NiCu<sub>5</sub> (space group P-6m2) by DFT (r2SCAN) => phonon-limited resistivity at 300 K 2.9 μΩ cm
Ca2Co2AgAuGe4 (space group C222) by MS1 (remark: not the ground state) => magnetic moment 0.32 μB per atom
GeGaAsSe (space group P3m1) by r2SCANh => theoretical smallest direct gap 1.262 eV
Lu<sub>2</sub>PdAg (space group P4/mmm) by BLYP+U => density of states within about 0.2 eV of the Fermi level 0.702 states/eV per atom
AuSiP<sub>2</sub> (space group P-4m2) by DFT-PBEsol => theoretical band gap 0.00 eV
Pb4SeTe3 (space group P4/mmm) by hybrid DFT (HSE06) => volume 33.4 Å³ per atom
VNiSi (space group Imma) by SCAN => volume 11.5 Å³ per atom
YBiSbInO<sub>6</sub> (space group R3), under an applied pressure of 2 GPa by GW (G0W0 from HSE06) => theoretical smallest direct gap 4.653 eV
ZnAsS<sub>3</sub> (space group C2/m) by DFT (LDA) => lowest optical phonon at the zone centre (negative if imaginary) 24.95 cm⁻¹
CsCl-type RuAl, shear strain of +3% between the [001] and [110] directions by PET-MAD-S 1.6 (machine-learned potential) => energy relative to the unstrained cell 4.751 meV/atom, shear stress 3.793 GPa
SrCaCoAl (space group Cm) by DFT (r2SCAN) => lattice constant a 7.170 Å, lattice constant b 4.140 Å, lattice constant c 8.316 Å, density 2.999 g/cm³, mean distance to the nearest neighbour 2.780 Å, mean distance from Co to its 3 nearest neighbours 2.390 Å
Ti2Pt3 (space group C2/m) by DFT (r2SCAN) => density of states within about 0.2 eV of the Fermi level 0.806 states/eV per atom
PbCl<sub>4</sub> (space group C2/c) by GW (G0W0 from HSE06) => theoretical band gap 4.39 eV
InTiZnGa (space group Pmmm) by PET-MAD-S 1.6 (machine-learned potential) => shear modulus (Hill average) 42.93 GPa, Young's modulus (Hill average) 110.6 GPa, Poisson's ratio (Hill average) 0.288, longitudinal speed of sound in a polycrystal 4.438 km/s, transverse speed of sound in a polycrystal 2.421 km/s, elastic Debye temperature 313.4 K
Nb<sub>4</sub>S<sub>3</sub>Se<sub>5</sub> (space group P3m1) by r2SCAN+D3(BJ) (remark: without LO-TO splitting) => highest zone-center phonon 372 cm⁻¹
ZrNb3C3 (space group R3m) by r2SCAN+SOC => volume 13.0 Å³ per atom